First-principles data

* CaLaSn₂ [Amm2]: r²SCAN interband ε2 (3 eV) 17, interband ε2 (5 eV) 8.0